First-principles data

compound	symmetry	theory	result
Mg3Cu3S4Te2	P3m1	PBEsol	density of states within about 0.4 eV of the Fermi level 0.548 states/eV per atom
tetragonal Ir-Pt compound IrPt4	I4/m, No. 87	revTPSS	density of states within about 0.4 eV of the Fermi level 1.398 states/eV per atom
trigonal Mn-Ir-Al compound MnIr3Al2	P-3m1, No. 164	r2SCAN	density of states within about 0.4 eV of the Fermi level 0.297 states/eV per atom; spin polarisation near the Fermi level 60.64 %; largest spin moment on one atom 3.827 μB
LaZr3Al8	P3m1	r²SCAN+D3(BJ)	density of states within about 0.4 eV of the Fermi level 0.385 states/eV per atom
trigonal C4Nb7Mo	P3m1, No. 156	r2SCAN	density of states within about 0.4 eV of the Fermi level 0.415 states/eV per atom; highest zone-centre vibration of the computed cell 642.0 cm⁻¹; energy of mixing from CMo2 and CNb2 in the P-3m1 structure -6.269 meV/atom
tetragonal titanium aluminum nitride Ti3AlN	P4/mbm, No. 127	HSE06	density of states within about 0.4 eV of the Fermi level 0.569 states/eV per atom
cubic Cu-Al compound CuAl	Pm-3m, No. 221	r2SCAN	density of states within about 0.4 eV of the Fermi level 0.297 states/eV per atom; highest zone-centre vibration of the computed cell 328.7 cm⁻¹
hexagonal ordered BaAg4Zn0.5Hg0.5	P-6m2, No. 187	r2SCAN	density of states within about 0.4 eV of the Fermi level 0.390 states/eV per atom; shear modulus (Hill average) 20.91 GPa; Young's modulus (Hill average) 56.33 GPa; elastic constant C11 85.40 GPa; elastic constant C12 41.55 GPa; elastic constant C13 50.03 GPa